When Ag<sub>2</sub>SnPbBr<sub>6</sub> in Cm, monoclinic is calculated with r2SCAN (remark: without LO-TO splitting), the ω<sub>max</sub>(Γ) is 155 1/cm.

We ran optB88-vdW on SrMg<sub>2</sub>S<sub>3</sub> in P-3m1, trigonal and found that its mean atomic volume is 21.1 Å³/atom.

We ran LDA on Au<sub>3</sub>TaTe<sub>4</sub> in P-43m, cubic and found that its formation energy per atom is -0.19 eV per atom.

When Mg<sub>2</sub>HgTe<sub>3</sub> in Cc, monoclinic is calculated with PET-OMAD-S (machine-learned potential), the bulk modulus B is 38 GPa.